Computed values

r2SCAN+rVV10 predicts that SnB2O3Cl2 (space group P31m) has a density ρ of 4.149 g/cm3, a mean distance to the closest neighbouring atom of 1.727 Å, an a-axis length of 4.753 Å, a lattice constant c of 5.302 Å and an avg. 1NN shell distance (Cl site) of 1.964 Å. r2SCAN meta-GGA gives ordered Zr2In0.5Ga0.5 (space group I422) a density ρ of 7.004 g/cm3, a mean distance to the closest neighbouring atom of 2.870 Å, an a-axis length of 6.869 Å, a lattice constant c of 5.521 Å and a ⟨d⟩ from the In site to its 2 NNs of 2.760 Å.